Simulation summary

With DFT (r2SCAN), we obtain for zinc at the Σ5 (310)[001] symmetric tilt grain boundary in fcc copper (Cu substitutional site, 1.1 Å off the boundary plane, 1 solute/0.81 nm²) (remark: this method missed its lab check) an E_seg vs. substitutional solute in bulk Cu (E_seg < 0: segregation favored) of -0.09 eV.